Calculated properties

| Compound | Symmetry | Functional | Result |
|---|---|---|---|
| PtNdSb | #186 | r2SCAN | Vzz at the Pt nucleus 28.5 ×10²¹ V/m²; platinum electric field gradient (EFG) asymmetry parameter 0.00 |
| CuZrLa2 | #65 | r2SCAN | Vzz at the Zr nucleus 2.33 ×10²¹ V/m²; zirconium electric field gradient (EFG) asymmetry parameter 0.59; size of the Zr NMR quadrupolar coupling CQ 9.94 MHz; highest ν_NQR(Zr) 2.81 MHz; Vzz at the Cu nucleus 3.51 ×10²¹ V/m²; copper electric field gradient (EFG) asymmetry parameter 0.45 |
| TiIrGa2 | Cmcm | r2SCAN | Vzz at the Ir nucleus 14.5 ×10²¹ V/m²; iridium electric field gradient (EFG) asymmetry parameter 0.37 |
| Al3CuPt | #11 | r2SCAN | Vzz at the Pt nucleus 5.72 ×10²¹ V/m²; platinum electric field gradient (EFG) asymmetry parameter 0.51 |